Calculated properties

Task: estimate the r²SCAN+rVV10 result for ScRu2Sb in Fm-3m.
Answer: bulk modulus K 205 GPa

Task: estimate the r²SCAN+rVV10 result for In2S5 in C2/m.
Answer: bulk modulus K 36 GPa

Task: estimate the r²SCAN result for Sr3Pt2Zn in Pnma.
Answer: bulk modulus K 43 GPa

Q: What does r²SCAN+rVV10 give for AgGa3P2Te2 in P-4m2?
A: The bulk modulus K is 66 GPa.

Task: estimate the GGA-PBEsol result for GaTi3N2 in P63/mmc.
Answer: bulk modulus K 195 GPa

Task: estimate the r²SCAN result for NbZn15Sn16As24N8 in P1.
Answer: bulk modulus K 73 GPa

Task: estimate the r²SCAN+rVV10 result for CuHg2AlTe4 in I-4.
Answer: bulk modulus K 50 GPa

Task: estimate the r²SCAN result for MgNb3O8 in Cm.
Answer: bulk modulus K 143 GPa

Task: estimate the r²SCAN+U+rVV10 result for NiV2O6 (nickel metavanadate) in C2/c.
Answer: bulk modulus K 73 GPa

Q: What does r²SCAN give for Ti3V2Si3 in P63/mcm?
A: The bulk modulus K is 161 GPa.

Q: What does r²SCAN give for ordered Ba0.5Sr0.5ZrO3 in Cmmm?
A: The bulk modulus K is 157 GPa.

Task: estimate the r²SCAN result for Y3Al4 in Immm.
Answer: bulk modulus K 69 GPa

Task: estimate the r²SCAN+rVV10 result for BaCu2O2 in I41/amd.
Answer: bulk modulus K 80 GPa

Q: What does r²SCAN give for Ga4SnC4 in P63mc?
A: The bulk modulus K is 146 GPa.

Q: What does r²SCAN give for Cu3GeO4 in Pmn21?
A: The bulk modulus K is 98 GPa.

Q: What does r²SCAN give for KNdPdO3 in C2/m?
A: The bulk modulus K is 83 GPa.

Q: What does r²SCAN give for ferropseudobrookite (iron dititanate)?
A: The bulk modulus K is 189 GPa.

Q: What does r²SCAN give for Ta4NbSi3 in I4/mcm?
A: The bulk modulus K is 220 GPa.

Task: estimate the r²SCAN result for K2Ag2GeSe4 in Fddd.
Answer: bulk modulus K 22 GPa

Task: estimate the r²SCAN+rVV10 result for Mg2HgSe3 in Cmc21.
Answer: bulk modulus K 51 GPa

Task: estimate the r²SCAN+rVV10 result for hexagonal nickel selenide.
Answer: bulk modulus K 100 GPa

Task: estimate the r²SCAN result for KGe3As3 in Pnma.
Answer: bulk modulus K 21 GPa

Task: estimate the r²SCAN+rVV10 result for ordered AgAlTe0.5S1.5 in C2.
Answer: bulk modulus K 63 GPa

Q: What does r²SCAN give for KCu2S3 in P21/c?
A: The bulk modulus K is 23 GPa.